First-principles data

- single Zr adatom on suspended single-layer 1H-MoS2 in which one vertical S pair is replaced by O, transition state for permeation through the layer: r2SCAN+rVV10 nearest-neighbour Zr–S distance 2.60 Å, deformation energy, E_def, of the 2D sheet 8.21 eV